According to a mean-field microkinetic model on RPBE//rev-vdW-DF2 (worse than guessing on published processes), thermal-mode ALD of CoSi2, step 1 CoH(PF3)4, step 2 SiH3Cl, on the Si-terminated CoSi2(111) growth surface (doses: 10 Pa for 2 s then 100 Pa for 10 s, with 5 s purges) (remark: this model missed its lab check; growth from the precursor alone may be false; some by-products' volatility is assumed; no growth of CoSi2; that may be false, as this functional puts deposition too far uphill; not yet steady) has a net Co growth per cycle (300 °C) of 0.00 atoms/nm² and a net Si growth per cycle (300 °C) of 0.029 atoms/nm².